Calculated properties

We ran HSE06 with spin–orbit coupling on hole carriers in Nb2Ru3Ge2 in R3m, rhombohedral and found that its S at carrier concentration 1e+18 cm⁻³ and T = 900 K is -11 μV K⁻¹, its S at carrier concentration 1e+19 cm⁻³ and T = 900 K is 440 μV K⁻¹, its S at carrier concentration 1e+20 cm⁻³ and T = 900 K is 311 μV K⁻¹ and its S at carrier concentration 1e+21 cm⁻³ and T = 900 K is 143 μV K⁻¹.